1. HfTiVN3 [P3m1], -1.6% biaxial strain in the (0001) plane: PET-OMat-S (machine-learned potential) strain-induced change in total energy 5.885 meV atom⁻¹, average in-plane stress (σ_xx + σ_yy)/2 (tensile > 0) -5.774 GPa
2. PtZrS3Te [P3m1, trigonal], (0001) plane strained biaxially by +1%, remaining dimensions unchanged: r²SCAN+D3(BJ) strain-induced change in total energy 2.430 meV atom⁻¹, average in-plane stress (σ_xx + σ_yy)/2 (tensile > 0) 1.685 GPa
3. CdSnAs2 [P-4m2], +2.4% biaxial strain in the (001) plane: r2SCAN strain-induced change in total energy 6.697 meV atom⁻¹, average in-plane stress (σ_xx + σ_yy)/2 (tensile > 0) 1.584 GPa
4. V2Ba2Se2OF2 [I4/mmm, tetragonal], -1.5% [100] uniaxial strain: SevenNet-0 (machine-learned potential) (remark: not the ground state) strain-induced change in total energy 0.974 meV atom⁻¹, uniaxial tensile stress (negative in compression) -1.016 GPa
5. ScMgNO [P4/mmm, tetragonal], -1.2% [001] uniaxial strain: LDA strain-induced change in total energy 1.700 meV atom⁻¹, uniaxial tensile stress (negative in compression) -4.378 GPa
6. Zn4S3Te [R3m], -1.5% uniaxial strain along [0001]: r2SCAN strain-induced change in total energy 1.737 meV atom⁻¹, uniaxial tensile stress (negative in compression) -1.697 GPa
7. GaAuZr [F-43m, cubic], +1.5% uniaxial deformation along [001], cell otherwise fixed: PBEsol strain-induced change in total energy 2.232 meV atom⁻¹, uniaxial tensile stress (negative in compression) 2.582 GPa
8. HfSiO4 [I41/amd], -2% uniaxial strain along [110]: PET-MAD-S 1.6 (machine-learned potential) strain-induced change in total energy 2.223 meV atom⁻¹, uniaxial tensile stress (negative in compression) -3.329 GPa
9. SO2 (sulfur dioxide) [P212121, orthorhombic], shear strain of +4.5% between the [001] and [010] directions: rVV10 strain-induced change in total energy 1.084 meV atom⁻¹, shear stress 0.452 GPa
10. ordered In0.25Al0.75As0.5Sb0.5 [R3m, rhombohedral], (0001) biaxial strain, ε = +1.5%: PET-OMAD-S (machine-learned potential) strain-induced change in total energy 4.341 meV atom⁻¹, average in-plane stress (σ_xx + σ_yy)/2 (tensile > 0) 1.683 GPa
11. ordered KTa0.5Nb0.5O3 [Imm2, orthorhombic], (010) biaxial strain, ε = +2%: r2SCAN strain-induced change in total energy 6.885 meV atom⁻¹, average in-plane stress (σ_xx + σ_yy)/2 (tensile > 0) 3.829 GPa
12. Ba3SrGa4Si4 [P-6m2], -2.25% uniaxial strain along [0001], other dimensions held: PET-MAD-S 1.6 (machine-learned potential) strain-induced change in total energy 3.952 meV atom⁻¹, uniaxial tensile stress (negative in compression) -2.227 GPa
13. Ag2CdI4 (silver cadmium iodide) [I-42m, tetragonal], (100) biaxial strain, ε = -2.4%: PET-OMat-S (machine-learned potential) strain-induced change in total energy 2.020 meV atom⁻¹, average in-plane stress (σ_xx + σ_yy)/2 (tensile > 0) -0.334 GPa
14. ordered Hg0.2Zn0.8Te [R3m, rhombohedral], +3% uniaxial deformation along [1-100], cell otherwise fixed: vdW-DF-C09 strain-induced change in total energy 6.605 meV atom⁻¹, uniaxial tensile stress (negative in compression) 2.386 GPa
15. 2H-MoTe2 [P63/mmc], -3% biaxial strain in the (0001) plane: r²SCAN+rVV10 strain-induced change in total energy 24.22 meV atom⁻¹, average in-plane stress (σ_xx + σ_yy)/2 (tensile > 0) -5.143 GPa
16. ZnSiN2 (zinc silicon nitride) [I-42d, tetragonal], (001) plane strained biaxially by +2.4%, remaining dimensions unchanged: BEEF-vdW strain-induced change in total energy 15.03 meV atom⁻¹, average in-plane stress (σ_xx + σ_yy)/2 (tensile > 0) 9.182 GPa